formula & symmetry & system & functional & result & experimental value \\
\hline
Cs$_{2}$WO$_{2}$S$_{2}$ & C2/c & biaxially strained by -0.75% in the (001) plane & DFT-r2SCAN & static dielectric constant 6 & - \\
Nb$_{2}$C (niobium carbide) & Pnnm & - & DFT-PBEsol & room-temperature resistivity 19 uOhm cm & Nb2C (hcp, P63/mmc): resistivity = 65 μΩ cm (298 K) \\
Y2NiZn & Amm2 & - & DFT-r2SCAN & density of states N(E) averaged over approximately E$_{F}$ ± 0.2 eV 0.833 states/eV per atom; Fermi velocity averaged over the Fermi surface 2.916 10⁵ m/s & - \\
intermetallic Zr$_{2}$AgIn & Pmm2 & - & DFT-r2SCAN & volume 21 Å³ per atom & - \\